We ran DFT-r2SCAN on an interstitial hydrogen atom (Hᵢ) in TbAuAl₂ (Cmcm) (remark: 4f moments left out) and found that its interstitial hydrogen binding energy is -0.16 eV, its lattice volume expansion due to a single hydrogen interstitial is 3.3 Å³ and its net cell magnetic moment change ΔM for one added H atom is 0.00 μB. We ran DFT-r2SCAN on an interstitial hydrogen atom (Hᵢ) in Ba₂Pd₉Sb₃ (C2/c) and found that its interstitial hydrogen binding energy is 0.05 eV, its lattice volume expansion due to a single hydrogen interstitial is 0.3 Å³ and its net cell magnetic moment change ΔM for one added H atom is 0.00 μB. When an interstitial hydrogen atom (Hᵢ) in Hf₈C₂O (C2/m) is calculated with DFT-r2SCAN, the interstitial hydrogen binding energy is 0.81 eV, the lattice volume expansion due to a single hydrogen interstitial is 2.2 Å³ and the net cell magnetic moment change ΔM for one added H atom is 0.00 μB. When an interstitial hydrogen atom (Hᵢ) in Gd₂W₄O₁₅ (P2₁/c) is calculated with DFT-r2SCAN, the interstitial hydrogen binding energy is -0.88 eV, the lattice volume expansion due to a single hydrogen interstitial is 3.8 Å³ and the net cell magnetic moment change ΔM for one added H atom is 1 μB.